DFT results

Sn3GeSe4 (Pmc21) by HSE06 -> computed energy gap 1.1 eV
trigonal Cs1 Hf1 N4 Re1 (P-3, #147) by HSE06 -> computed energy gap 2.8 eV
enargite-type Cu3PSe4 by r²SCAN -> magnetic moment per atom 0.0 μB/atom
triclinic Cu15 O16(001) slab (P-1, #2) by r2SCAN+U+rVV10 -> ionisation energy 6.7 eV